DFT results

In3GaSe4 (P3m1) / PBEsol+D3(BJ) (remark: doubtful: the gap is so narrow that the bands may be inverted) / electron effective mass: 0.06 mₑ
MnP-type NiSi (Pnma), -3% biaxial strain in the (010) plane, other dimensions held / DFT (PBEsol) / E_strained − E_unstrained: 27.10 meV atom⁻¹ / mean in-plane normal stress in the tension-positive convention: -12.81 GPa
O3-sodium chromite / DFT (PBEsol) / maximum spin magnetic moment on a single atom: 2.705 μ_B
In2GaAs3 (P3m1) / DFT (PBEsol) (remark: without LO-TO splitting) / ω_max(Γ): 247 cm⁻¹
MoW (Cmmm, no. 65) / EAM (force field) (remark: without LO-TO splitting) / ω_max(Γ): 267 cm⁻¹
MgSiO3 (C2/m), -1% biaxial strain in the (001) plane / DFT-LDA / electron effective mass: 0.39 mₑ
AlNaSiO4 (P63, no. 173) / HSE06@PBE / calculated bandgap: 5.7 eV
Zr2HfN3 (P21/m, no. 11) / DFT (PBE) / E_form: -1.8 eV atom⁻¹
Ga4AlAs5 (Imm2) / r2SCAN meta-GGA / a-axis length: 4.010 Å / lattice constant b: 20.04 Å / unit-cell parameter c: 5.668 Å / mass density: 4.961 g/cc / average nearest-neighbor distance: 2.453 Å / minimum distance from Al to its nearest neighbors: 2.451 Å
Li6CuCrF12 (R-3) / r2SCAN meta-GGA / maximum spin magnetic moment on a single atom: 2.830 μ_B
SnGe3O8 (P2, no. 3), -2% strain applied along the [001] axis / DFT (PBEsol) / electron effective mass: 0.21 mₑ
Heusler Ga2IrLi / DFT (PBE) / near-Fermi-level density of states (DOS, window half-width ≈ 0.2 eV): 0.390 states/eV per atom / average band velocity magnitude at E_F: 8.098 10⁵ m/s
Sn2Ge3Te5 (Cm, no. 8), ε_biax = +0.8% in the (001) plane / DFT (PBE) / E_strained − E_unstrained: 0.799 meV atom⁻¹ / mean in-plane normal stress in the tension-positive convention: 0.570 GPa
matlockite PbFCl, [001] axis strained by -4.5%, remaining dimensions unchanged / DFT (PBEsol) / ε(0): 28
SrAl2HfO6 (P4/mmm), at 6 GPa / DFT (PBE) / volumetric change: -2.856 %
Al3PAs2 (P3m1, no. 156), ε_biax = +2.4% in the (0001) plane / DFT (PBEsol) / ε_zz (z normal to the (0001) plane): -1.255 %
InAlO3 (R32), -1.5% biaxial strain in the (0001) plane / PET-MAD-S 1.6 (machine-learned potential) / E_strained − E_unstrained: 6.901 meV atom⁻¹ / mean in-plane normal stress in the tension-positive convention: -7.095 GPa
Cu3Au-type Rh3Hf / DFT (PBE) (remark: doubtful: it includes the strain energy of another functional's geometry) / E_form: -0.7 eV atom⁻¹
CuAgMg (Imma, no. 74) / EAM (force field) / B_0: 82 GPa
IrWO4 (P-6m2, no. 187) / PBE+D3(BJ) / mass density: 10.23 g/cc / average nearest-neighbor distance: 2.074 Å / a-axis length: 2.885 Å / unit-cell parameter c: 9.910 Å / ⟨d⟩ from the Ir site to its 6 NNs: 2.080 Å
TiNbTaN3 (Amm2, no. 38), constrained to the TaNbVN3 lattice / r2SCAN meta-GGA / near-Fermi-level density of states (DOS, window half-width ≈ 0.2 eV): 0.468 states/eV per atom
MoWS3Se (P3m1, no. 156), ε_biax = +1% in the (0001) plane / PBE+D3(BJ) / electron effective mass: 0.57 mₑ
FeCo3Se8 (R-3) / DFT (PBE) / E_form: -0.3 eV atom⁻¹
AlIrRuTi (P4mm, no. 99), ε_biax = +2.4% in the (110) plane / DFT (PBEsol) / minimum optical phonon frequency ω_min at the Γ point (imaginary modes negative): 125.7 cm⁻¹